Calculated properties

## C18H18N8Pd (P-1, no. 2)
r²SCAN+rVV10 results
me* at 20° from [1−11]: 3.6 m_0
electron effective mass along a direction 30° from [100]: 5.2 m_0
electron effective mass at 11° from the b axis: 11 m_0

## Cs2Ni3S4 (Fmmm, no. 69)
r²SCAN results
electron effective mass along [100]: 0.81 m_0
electron effective mass along b: 1.8 m_0
c-axis electron effective mass: 3.5 m_0

## KInP (C2/m, no. 12)
r²SCAN+rVV10 results
electron effective mass along b: 0.22 m_0
electron effective mass along a direction 14° from [100]: 0.38 m_0
electron effective mass at 14° from c*: 1.5 m_0

## Ba2InF8 (C2/m, no. 12)
r²SCAN results
c-axis electron effective mass: 2.2 m_0

## Cs3LaAc2Te6 (C2/m, no. 12)
r²SCAN+rVV10 results
electron effective mass at 2° from c*: 0.62 m_0
effective electron mass m*e (⊥ to that direction): 0.48 m_0

## ZnPdO3 (R-3, no. 148)
r²SCAN results
mn* parallel to the (001) plane: 2.0 m_0
c-axis electron effective mass: 1.1 m_0

## BaSr5O6 (C2/m)
r²SCAN results
electron effective mass at 35° from c*: 0.50 m_0
electron effective mass along b: 0.51 m_0
electron effective mass along a direction 35° from [100]: 0.57 m_0

## PtBr2 (platinum dibromide) (R-3m, no. 166)
r²SCAN+rVV10 results
mn* parallel to the (001) plane: 1.9 m_0
c-axis electron effective mass: 1.8 m_0

## VBrCl2 (P-1, no. 2)
r²SCAN+U+rVV10 results
me* at 16° from [011]: 40 m_0

## NaTlUCl6 (P-31c, no. 163)
r²SCAN+U results
mn* parallel to the (001) plane: 30 m_0
c-axis electron effective mass: 38 m_0

## BiMnO(PO4) (P21/c, no. 14)
r²SCAN+U results
electron effective mass along b: 0.86 m_0
me* at 4° from the (100) plane normal: 1.4 m_0
electron effective mass at 4° from the c axis: 2.4 m_0

## MnSbF4 (I41/amd, no. 141)
r²SCAN+U results
mn* parallel to the (001) plane: 0.77 m_0
c-axis electron effective mass: 10 m_0